Computed values

* GeSnO₄ (P2₁/c), -0.8% equibiaxial strain in (001): PET-MAD-S 1.6 (machine-learned potential) (remark: without LO-TO splitting) highest optical phonon frequency at Γ 814 cm⁻¹